Simulation summary

Compound & Space group & Case & Functional & Work function Φ [eV] & experimental value \\
\hline
full-Heusler TiMn2Si & - & (331) surface & DFT (r2SCAN) & 3.76 & - \\
WNiB2 & Cmcm & (111) surface & DFT (r2SCAN) & 4.92 & - \\
Ni2GeSi & P21/m & (111) surface, no spin & DFT (r2SCAN) & 4.66 & - \\
SnPd2Ba & Pnma & (010) surface & DFT (r2SCAN) & 3.33 & - \\
GaMnNi2 & I4/mmm & (213) surface & DFT (r2SCAN) & 4.38 & - \\
PtNi2Ti & P4/mmm & (221) surface, no spin & DFT (r2SCAN) & 4.48 & - \\
Os6Y2Ba2LiSi6 & I4/mmm & (001) surface & DFT (r2SCAN) & 2.70 & - \\
Be3Cu13Ge2 & P-6m2 & (11-20) surface & DFT (r2SCAN) & 4.62 & - \\
La2Pb5Sn3 & P4/mmm & (001) surface & DFT (r2SCAN) & 3.71 & - \\
LiSiB6 & Cmce & (010) surface & DFT (r2SCAN) & 4.61 & - \\
Ru2SmSi2 & P21/m & (100) surface & DFT (r2SCAN) & 4.15 & - \\
Au5Cu7 & C2/m & (40-1) surface & DFT (r2SCAN) & 4.95 & - \\
Th & Fm-3m & (311) surface & DFT (r2SCAN) & 3.30 & Th (Fm-3m): work function 3.4 eV (Richardson-Dushman fit, thermionic emission) \\
Ca3SiO & Pm-3m & (210) surface & DFT (PBEsol) & 2.83 & - \\
AuTi2 & I4/mmm & (103) surface & DFT (r2SCAN) & 4.21 & - \\
Ca9Ru2O9 & I4/mmm & (110) surface & DFT (r2SCAN) & 1.70 & - \\
AlTi2Hf & Cmcm & (041) surface & DFT (r2SCAN) & 4.06 & - \\
ZrHf4C4 & I4/m & (310) surface & DFT (r2SCAN) & 3.45 & - \\
Al4Ca & I4/mmm & (101) surface & DFT (r2SCAN) & 3.25 & - \\
TcSi & Pm-3m & (210) surface & DFT (r2SCAN) & 4.64 & - \\
AuNb2N & Cmcm & (010) surface & DFT (PBEsol) & 4.95 & - \\
CsCl-type RuSi & - & (211) surface & DFT (PBEsol) & 4.88 & - \\
CaAl3 & P63/mmc & (10-10) surface & DFT (r2SCAN) & 3.09 & - \\
SnNiYb & Pnma & (100) surface, no spin & DFT (r2SCAN) & 2.69 & - \\